{"compound": "LaCu2O4", "space_group": "I41/a", "method": "PBEsol", "lowest optical phonon frequency at Γ (imaginary shown as negative) [cm^-1]": 128.6}